First-principles data

crystal, system, theory, remark, result
monoclinic HfO2(010) sandwiched between TiN(001) electrodes with an excess of 7.5 O atoms/nm², Ti atom (bonded to 3 O at 1.83 to 1.98 Å and 2 N at 2.05 to 2.08 Å; 0.8 Å outside the electrode's outer plane) in a stack, PBEsol ΔSCF on r²SCAN geometries, atoms' shifts narrowly missed their lab check; one small model of the interface, "titanium 2p3/2 photoelectron binding energy E_b below the Fermi level, calibrated to one experimental reference line 456.64 eV; E_B(Ti 2p) − mean E_B(Ti 2p, electrode interior) 1.06 eV; initial-state shift ΔE_B of the Ti 2p level relative to its mean in the interior of the electrode 0.77 eV; Ti 2p final-state shift (screening part only) relative to the electrode-interior mean 0.29 eV"
pristine TiN (100) facet, "surface Ti atom (bonded to 5 N and H, and to C of the adsorbate; 0.1 Å below the adsorbate-free surface's top heavy atom) beside intact adsorbed GaEt3, 0.86 nm⁻² coverage", r²SCAN ΔSCF on r²SCAN+rVV10 geometries, "its lab check passed, but had no case like this; its calibration, in a metal, may not carry over", "binding energy of the Ti 2p3/2 photoemission line (zero at the Fermi level, calibrated using one measured line) 454.80 eV"
amorphous ZrO2 between TiN(001) electrodes with 5.2 more O per nm², Ti atom (bonded to 1 O at 1.83 Å and 5 N at 2.12 to 2.33 Å; in the electrode's outer plane) in a stack, LAK ΔSCF on r²SCAN geometries, atoms' shifts narrowly missed their lab check; one small model of the interface, "titanium 2p3/2 photoelectron binding energy E_b below the Fermi level, calibrated to one experimental reference line 456.01 eV; E_B(Ti 2p) − mean E_B(Ti 2p, electrode interior) 1.04 eV"
"bare, unpassivated (001) surface of the C54 polymorph of TiSi2", "surface Ti atom (bonded to 8 Si, and to N of the adsorbate; 0.1 Å above the adsorbate-free surface's top heavy atom) beside intact adsorbed HNMe2, 0.64 nm⁻² coverage", PBEsol ΔSCF on r²SCAN+rVV10 geometries, "its lab check passed, but had no case like this; the thin slab distorts; the surface is metastable, as it has a lower form; its calibration, in a metal, may not carry over", "binding energy of the Ti 2p3/2 photoemission line (zero at the Fermi level, calibrated using one measured line) 454.00 eV"
amorphous SiO2 between TiN(001) electrodes with 1.7 more O per nm², Ti atom (bonded to 5 N at 2.02 to 2.15 Å and 1 O at 2.49 Å; in the electrode's outer plane) in a stack, PBEsol ΔSCF on r²SCAN geometries, atoms' shifts narrowly missed their lab check; one small model of the interface, "titanium 2p3/2 photoelectron binding energy E_b below the Fermi level, calibrated to one experimental reference line 455.78 eV; E_B(Ti 2p) − mean E_B(Ti 2p, electrode interior) 0.23 eV; initial-state shift ΔE_B of the Ti 2p level relative to its mean in the interior of the electrode 0.25 eV; Ti 2p final-state shift (screening part only) relative to the electrode-interior mean -0.02 eV"
"hydroxylated anatase TiO2(001), with 4.7 terminal OH per nm²", "Ti atom (in Cl2HOTi; bonded to O and 2 Cl, and to 2 O of the surface) of the adsorbed product of the step O-TiCl3* + H2O → O-TiCl2(OH)* + HCl (earlier: TiCl4 binds at O-H and loses Cl as HCl), coverage 0.78 per nm²", PBEsol ΔSCF on r²SCAN+rVV10 geometries, "its lab check passed, but had no case like this; the real surface's full reconstruction is left out; its calibration, in a metal, may not carry over; the product may have lower forms; less sure, as electrons probably drifted into a level that the hole pulls down; less sure for a transition metal in a compound", "E_B(Ti 2p3/2) (adsorbate-free surface E_vac = 0, calibrated to one experimental line) 463.04 eV"
gaseous titanium tetrabromide (TiBr4), "Ti atom (bonded to 4 Br), in the isolated-molecule limit", PBEsol ΔSCF on r²SCAN+rVV10 geometries, "its calibration, in a metal, may not carry over; less sure for a transition metal in a compound", titanium 2p3/2 ionisation energy referred to the vacuum level and calibrated against one measured line 463.76 eV
gaseous tetraethoxotitanium (Ti(OEt)4), "Ti atom (bonded to 4 O), in the isolated-molecule limit", RPBE ΔSCF on r²SCAN+rVV10 geometries, "its calibration, in a metal, may not carry over; less sure for a transition metal in a compound", titanium 2p3/2 ionisation energy referred to the vacuum level and calibrated against one measured line 462.16 eV
"(111)-oriented CoSi2 with a bare surface ending in the atomic planes Si, Co, Si", "Ti atom (bonded to 4 Cl, and to Co and 2 Si of the surface) of intact adsorbed TiCl4, 0.91 nm⁻² coverage", r²SCAN ΔSCF on r²SCAN+rVV10 geometries, "its lab check passed, but had no case like this; its calibration, in a metal, may not carry over; at best metastable, as a reacted form is lower; less sure for a transition metal in a compound", "binding energy of the Ti 2p3/2 photoemission line (zero at the Fermi level, calibrated using one measured line) 455.33 eV"
pristine TiC (100) facet, surface Ti atom (bonded to 6 C; 2.2 Å below the surface's top heavy atom; one of 13 alike), PBEsol ΔSCF on r²SCAN+rVV10 geometries, "its lab check passed, but had no case like this; its calibration, in a metal, may not carry over", "binding energy of the Ti 2p3/2 photoemission line (zero at the Fermi level, calibrated using one measured line) 454.29 eV"
TiN(111)/Hf0.5Zr0.5O2/TiN(111) heterostructure with an orthorhombic Hf0.5Zr0.5O2 layer, "Ti atom (bonded to 3 N at 2.05 to 2.10 Å, 1 O at 2.31 Å and 1 Zr at 3.46 Å; in the electrode's outer plane that the polarization points towards) in a stack", PBEsol ΔSCF on r²SCAN geometries, atoms' shifts narrowly missed their lab check; one small model of the interface; the stack's own moments are left out, "titanium 2p3/2 photoelectron binding energy E_b below the Fermi level, calibrated to one experimental reference line 454.95 eV; E_B(Ti 2p) − mean E_B(Ti 2p, electrode interior) -0.61 eV; initial-state shift ΔE_B of the Ti 2p level relative to its mean in the interior of the electrode -0.62 eV; Ti 2p final-state shift (screening part only) relative to the electrode-interior mean 0.01 eV"
gaseous tetrakis(diethylamido)titanium (Ti(NEt2)4), "Ti atom (bonded to 4 N), in the isolated-molecule limit", r²SCAN ΔSCF on r²SCAN+rVV10 geometries, "its calibration, in a metal, may not carry over; less sure for a transition metal in a compound", titanium 2p3/2 ionisation energy referred to the vacuum level and calibrated against one measured line 460.38 eV
bare Mo(110), "Ti atom (bonded to 4 N, and to Mo of the surface) of intact adsorbed Ti(NMe2)4, coverage 0.89 per nm²", RPBE ΔSCF on r²SCAN+rVV10 geometries, "its lab check passed, but had no case like this; its calibration, in a metal, may not carry over; less sure for a transition metal in a compound", "binding energy of the Ti 2p3/2 photoemission line (zero at the Fermi level, calibrated using one measured line) 454.76 eV"
pristine Ti(0001), surface Ti atom (bonded to 12 Ti; 2.2 Å below the surface's top heavy atom; one of 16 alike), r²SCAN ΔSCF on r²SCAN+rVV10 geometries, "its lab check passed, but had no case like this", "binding energy of the Ti 2p3/2 photoemission line (zero at the Fermi level, calibrated using one measured line) 453.67 eV; E_B(Ti 2p3/2) − E_B(substrate Ti 2p3/2) -0.05 eV; initial-state component of the Ti 2p3/2 binding energy shift with respect to the substrate line -0.04 eV; final-state contribution to the Ti 2p3/2 core-level shift relative to the substrate peak -0.01 eV"
Ti3AlC(001)/amorphous HfO2/Ti3AlC(001), "Ti atom (bonded to 1 O at 1.95 Å, 1 C at 2.06 Å and 4 Al at 2.79 to 3.04 Å; in the electrode's outer plane) in a stack", PBEsol ΔSCF on r²SCAN geometries, atoms' shifts narrowly missed their lab check; one small model of the interface; the stack's own moments are left out, "titanium 2p3/2 photoelectron binding energy E_b below the Fermi level, calibrated to one experimental reference line 454.91 eV; E_B(Ti 2p) − mean E_B(Ti 2p, electrode interior) 0.29 eV; initial-state shift ΔE_B of the Ti 2p level relative to its mean in the interior of the electrode 0.44 eV; Ti 2p final-state shift (screening part only) relative to the electrode-interior mean -0.15 eV"
amorphous Al2O3 between TiN(001) electrodes with 5.2 more O per nm², Ti atom (bonded to 5 N at 2.05 to 2.16 Å; 2.2 Å from the defect's centre; 4.3 Å into the electrode from the electrode's outer plane) at an N vacancy (4.3 Å into the electrode from the electrode's outer plane) in a stack, LAK ΔSCF on r²SCAN geometries, "atoms' shifts narrowly missed their lab check; one small model of the interface; the stack has a lower, rebuilt form", "titanium 2p3/2 photoelectron binding energy E_b below the Fermi level, calibrated to one experimental reference line 454.64 eV; ΔE_B(Ti 2p) relative to the electrode-interior average without the defect -0.27 eV"